{"formula": "ZrAgAl", "sg": "#187", "case": "+0.75% uniaxial strain along [0001]", "xc": "SOGGA", "lowest zone-center optical phonon frequency (negative if imaginary) [1/cm]": 109.0}
{"formula": "Ta5W", "sg": "Cmmm", "xc": "HSE06", "lowest zone-center optical phonon frequency (negative if imaginary) [1/cm]": 91.80}
{"formula": "B₂NP", "sg": "#156", "xc": "PBEsol", "lowest zone-center optical phonon frequency (negative if imaginary) [1/cm]": 266.1, "mean phonon thermal conductivity κph at a temperature of 300 K [W/m-K]": 53.13, "lattice thermal conductivity κ⊥ (normal to c) at 300 K [W/m-K]": 50.00, "c-axis phonon thermal conductivity κph at T = 300 K [W/m-K]": 59.39, "Tr(κL)/3 at 300 K with zero isotopic mass variance [W/m-K]": 55.42}
{"formula": "ScGeTe", "sg": "P4/nmm", "xc": "PET-MAD-S 1.6 (machine-learned potential)", "lowest zone-center optical phonon frequency (negative if imaginary) [1/cm]": 74.31}
{"formula": "β-HgS", "sg": "#216", "case": "+3% biaxial strain in the (001) plane", "xc": "PBEsol", "lowest zone-center optical phonon frequency (negative if imaginary) [1/cm]": 149.8}
{"formula": "MgYScHfO₆", "sg": "#146", "case": "-1.2% biaxial strain in the (0001) plane", "xc": "PBEsol", "lowest zone-center optical phonon frequency (negative if imaginary) [1/cm]": 146.5, "average high-frequency dielectric constant": 4.326, "directionally averaged long-wavelength refractive index": 2.080, "birefringence (ne − no)": -0.035}
{"formula": "La₅YAu₄Ag₂", "sg": "#107", "xc": "MACE-MPA-0 (machine-learned potential)", "lowest zone-center optical phonon frequency (negative if imaginary) [1/cm]": 15.72}
{"formula": "MgCu₂Ga", "sg": "#225", "xc": "PET-OMAD-S (machine-learned potential)", "lowest zone-center optical phonon frequency (negative if imaginary) [1/cm]": 99.12}